First-principles data

We ran r2SCAN+rVV10 on one Rh atom on free-standing monolayer 1H-MoS2 with Re in place of one Mo (where it lands, in a periodic sheet of 81 atoms) and found that its ε_HOMO relative to E_vac on the atom's side is -5.61 eV and its ε_LUMO relative to E_vac on the atom's side is -4.30 eV.